{"compound": "Ta10IrPd", "space_group": "P-1", "method": "r2SCAN", "density [g/cc]": 16.83, "mean nearest-neighbour (NN) spacing [Å]": 2.798, "cell parameter a [Å]": 5.407, "b-axis lattice constant [Å]": 6.656, "lattice parameter c [Å]": 7.008, "mean separation ⟨d⟩ between palladium and its 14 closest neighbors [Å]": 3.013}
{"compound": "Ba3Sr5Mg", "space_group": "Imm2", "method": "r2SCAN", "density [g/cc]": 3.003, "mean nearest-neighbour (NN) spacing [Å]": 4.003, "cell parameter a [Å]": 5.058, "b-axis lattice constant [Å]": 13.79, "lattice parameter c [Å]": 13.86, "mean separation ⟨d⟩ between barium and its 14 closest neighbors [Å]": 4.438}